Crystal; Symmetry; Method; Average distance between S and its 3 nearest neighbours [angstrom]; Average distance between Se and its 3 nearest neighbours [angstrom]
PdNb2Se5S; Cm; r²SCAN+D3(BJ); 2.531; 2.580